First-principles data

Compound  Symmetry  Method  Remark  Mean electron mass [electron masses]
AgAlSeS  Cc, no. 9  PBEsol  -  0.16
In2TiF6  C2/m  PBEsol  -  1.42
Cs₂Hg₃Ti₂S₈  P1̄, no. 2  PBEsol  -  1.41
Cu2TeBr6  R-3  rVV10  -  0.47
HfSi₂C₃  P3m1, no. 156  MS1  -  2.24
In₂SSe₂  Cm, no. 8  r2SCAN  -  0.17
InGeS3  P-31m  BEEF-vdW  -  0.22
Sr2MgSe3  P-3m1  LDA  -  0.38
In₂Ga₂S₃Se  R3m, no. 160  HLE16  -  0.27
Al₂In₂BiAsSb₂  Fmm2, no. 42  HSE06  -  0.05
ZnSc₂ZrN₄  I4̄, no. 82  PBEsol  -  4.28
RbMgAuS₂  Cmme, no. 67  r2SCAN  doubtful  0.44